With Stillinger-Weber (force field), we obtain for a sheet of tungsten ditelluride (-1.6% uniaxial strain in its plane, at right angles to a shortest lattice vector) a ΔE vs. the undeformed cell of 2.500 meV per atom and a uniaxial stress as force per unit width (positive for tension) of -1.362 N/m.

Calculations on willemite-II silicon nitride [I-43d] (-1.5% biaxial strain in the (001) plane) with MACE-MPA-0 (machine-learned potential) yield a ΔE vs. the undeformed cell of 5.101 meV per atom and a mean in-plane stress σ∥ (positive = tensile) of -5.549 GPa.